Within r2SCAN, Sr₇ZnAl₁₂O₂₄Se₂(11-23) surface [R3m] (remark: perhaps lowered by a distortion) is found to have a γ_surf of 1.37 J/m^2.